First-principles data

Q: What does r2SCAN ΔSCF on r2SCAN+rVV10 geometries give for a Si atom (bonded to 2 F, and to O of the surface) of intact adsorbed SiF2 on Al₂O₃ (amorphous, 7.2 surface OH per nm²) (coverage 0.90 per nm²) (remark: not checked against measurements; one small patch, and a learned potential made the glass; the surface is metastable, as it has a lower form; a bond of the surface opens)?
A: The ΔBE(Si 2p3/2) vs. gas-phase SiF₂ (reference Si bonded to 2 F) is -3.05 eV, the initial-state contribution to the Si 2p3/2 core-level shift relative to Si bonded to 2 F in gas-phase SiF₂ is -1.31 eV and the final-state relaxation contribution to the Si 2p3/2 chemical shift from silicon bonded to 2 fluorine atoms in the free SiF₂ molecule is -1.74 eV.